Formula  Space group  Method  Lowest zone-centre optic mode frequency (negative when imaginary) [cm⁻¹]
monoclinic La6P2SbAs3  Cm  PET-OMat-S (machine-learned potential)  72.28
Cs2NaFeI6  P-3m1  PET-OMat-S (machine-learned potential)  19.45
tetragonal ZrTiMoN3  I4mm  MACE-MPA-0 (machine-learned potential)  100.7
monoclinic Ni3Co2  C2/c  MACE-MPA-0 (machine-learned potential)  137.4